Simulation summary

reaction Co(CO)3(NO)(g) + 2 SiH3N(CH3)2(g) → CoSi2(s) + CH3NCH2(g) + HCN(g) + 4 CO(g) + 6 H2(g) + 1/2 N2(g); ωB97M(2) with measured sublimation enthalpies and rev-vdW-DF2's formation energy of the solid (remark: the same calculation in ωB97M-V missed its lab check); ΔH_r at 298 K: 3.84 eV
gas-phase dissociative ionization e⁻ + ZnMe(CF3) → ZnMe⁺ + CF3 + 2 e⁻; r²SCAN-D4//ωB97X-D3(BJ) (remark: not checked against measurements); thermodynamic energy threshold E_thr at 0 K: 10.43 eV
amorphous InGaZnO4, Ga atom (bonded to 6 O; to 5 O without the defect; 2.66 Å from the defect) at interstitial H (charge -1; as a hydroxyl; nearest metals Ga at 2.2 Å, Ga at 2.5 Å, Ga at 2.7 Å, Zn at 2.8 Å and In at 3.0 Å); HSE06 on r²SCAN geometries (remark: such values missed their lab check; a learned potential made the glass; metals trap two of the electrons, and in HSE06 such forms are almost never as stable as charge +1; includes a lasting rearrangement of the glass); ⁷¹Ga C_Q: -20.1 MHz
Mg2Ga in P-62c, r2SCAN structure; r²SCAN; average Fermi velocity: 7.19 ×10⁵ m/s
tetragonal (P42/nmc) Hf0.5Zr0.5O2 co-doped with 6.25 at.% Y and 6.25 at.% Ta (cation basis), Hf14Zr14Y2Ta2O64 SQS supercell, one configuration, matched to the polar phase's (001) plane at -2% biaxial strain, own lowest-energy orientation; PBEsol (remark: not checked against measurements); average ion-clamped dielectric constant ε_∞: 5.37
bare TiN(100), reaction [C2H3O2]* + Ru(EtCp)(dmpd) → dmpd* + [C2H3O2]Ru(EtCp)* (Ru(EtCp)(dmpd) = (2,4-dimethylpentadienyl)(ethylcyclopentadienyl)ruthenium) at a full inhibitor layer of acetic acid (bound by AcOH → C2H3O2* + ½ H2; 5.6 per nm²), 1.78 nm² cell; r²SCAN+rVV10 (remark: not checked against measurements; from a constrained structure, not a true saddle; its electronic state is in doubt); activation energy E_a referenced to the adsorbed state: 5.66 eV
Cu ad-cluster of 6 atoms on W(110), lowest total energy among the structures sampled, no cluster-surface reaction; PBEsol (remark: the same calculation in r2SCAN+rVV10 missed its lab check); binding energy per atom relative to isolated adatoms (positive = bound): 0.27 eV; dissociation energy for loss of one atom as an isolated adatom: 0.41 eV; per-atom energy with the bulk metal as zero: -0.07 eV; average binding energy per atom of the supported cluster, free-atom reference (positive = bound): 4.14 eV; ΔE of fission into supported clusters of size 4 and 2: 0.50 eV; ΔE of fission into supported clusters of size 3 and 3: 0.64 eV
H/Ru(0001) (1 ML, fcc hollow), O atom (bonded to 2 O, and to Ru of the surface) of intact adsorbed O3, adsorption density 0.99 nm⁻²; r²SCAN+rVV10 (remark: at best metastable, as a reacted form is lower; a bond of the surface opens); internuclear distance of the oxygen-oxygen bond: 1.42 Å; distance from adsorbate O to the bonded surface Ru atom: 2.33 Å; height above the topmost non-hydrogen atom of the adsorbate-free surface: 2.1 Å
water attack in the aqueous phase that breaks the Si–Si bond of Si(OH)2-Si on a (100)-type edge of a ten-atom silicon cage passivated with hydrogen, pure water, 3 explicit water molecules added, direct reaction, no adduct formed; ωB97M-V/SMD//B3LYP-D4 (remark: this method missed its lab check); G(reactant complex) − G(separated reactants) at 25 °C: 9.9 kJ/mol; G_rel of TS1 (Si-O formation, Si-Si scission, H transfer, T = 25 °C, isolated reactants as zero): 66.1 kJ/mol; Gibbs free energy change from the separated reactants to the bond-cleaved intermediate bearing a new group on the central atom at 25 °C: 53.5 kJ/mol; free energy at 25 °C of the second activated complex (2 hydrogen transfers) relative to the sum of the individual reactant free energies: 61.5 kJ/mol; Gibbs free energy change from the separated reactants to the product complex at 25 °C: -83.7 kJ/mol
amorphous Ga-Zn oxide (Ga:Zn = 2:1), O atom (bonded to 3 Ga; 2.83 Å from the defect) at an O vacancy (charge +2; the missing O was bonded to 3 Ga; nearest metals Ga at 2.2 Å, Ga at 2.2 Å, Ga at 2.8 Å, Ga at 3.3 Å and Zn at 3.4 Å); LAK on r²SCAN geometries (remark: such values missed their lab check; a learned potential made the glass; includes a lasting rearrangement of the glass); ¹⁷O quadrupolar coupling constant C_Q: 6.17 MHz
As dangling bond (backed by one Al, one Ga and one In) with added F near the interface of Al2O3 on As-terminated In0.5Ga0.5As(001), In0.5Ga0.5As side of interface 2 with Al2O3 (lower In0.5Ga0.5As(001) face, As-terminated), distance 0.8 Å; HISS (remark: one site in one model; shallow levels aren't counted; a lower structure may be missing; the passivant doesn't stay bonded at the defect; the defect moves or rebonds away from this site); lowest-energy charge state with the Fermi level at the In0.5Ga0.5As valence band edge: -1 e; equilibrium charge state with E_F at the conduction band edge of In0.5Ga0.5As: -2 e
gaseous GeCl2I, name: dichloroiodogermyl radical; binary-encounter-Bethe (BEB) theory on Hartree-Fock orbitals with an ωB97M-V threshold (remark: not checked against measurements); k_ion (Maxwellian electrons, k_BT = 2 eV): 4.2e-16 m³/s; k_ion (Maxwellian electrons, k_BT = 3 eV): 3.5e-15 m³/s; k_ion (Maxwellian electrons, k_BT = 5 eV): 2.2e-14 m³/s; k_ion (Maxwellian electrons, k_BT = 10 eV): 1.1e-13 m³/s
wurtzite AlN in P63mc, Re on Al's site, charge +2, 2 unpaired electrons; r²SCAN; minimum principal value of the onsite force-constant tensor Φ_ii of the rhenium atom: 22.6 eV/Å²; on-site force constant of Re along the intermediate principal axis: 36.9 eV/Å²; on-site force constant of Re along the stiffest direction: 36.9 eV/Å²
Li13Sn5 in P-3m1, r2SCAN structure; PBEsol + Boltzmann transport with a constant mean free path (remark: the same calculation in r2SCAN missed its lab check; so anisotropic that a polycrystal's value can lie far from the mean); apparent carrier concentration from the magnitude of the mean Hall coefficient at 295 K: 1.54 ×10²² cm⁻³; Hall mobility at 295 K normalized to a 1 nm mean free path: 1.59 cm2/V·s
TiO2 in the rutile structure with Pb on 1 of the Ti sites and 1 O site left vacant in 16 formula units, space group Cm, lowest-energy configuration sampled, fully relaxed at zero pressure; r²SCAN+rVV10 (remark: not checked against measurements; the rutile cell is partly reconstructed; the rutile cell can't hold a distortion that may lower it); effective coordination number (ECoN) of Pb: 4.3; largest deviation of Pb from its ideal lattice site: 0.91 Å; largest deviation of O from its ideal lattice site: 0.17 Å
O_i in a-In-Zn-O (In:Zn = 1:3), at a site where it rests at charge 0 as a peroxide ion, with O bonded to Zn at 1.98 Å, In at 2.13 Å, and O bonded to Zn at 1.95 Å, Zn at 2.16 Å, Zn at 2.19 Å, Fermi level at the conduction band minimum, against ½O2; DD-PBE0 (remark: a learned potential made the glass; not checked against measurements, and a related check on crystals missed; one site in one model); charged-state formation energy (q = 0): 0.92 eV; charged-state formation energy (q = -2): -1.23 eV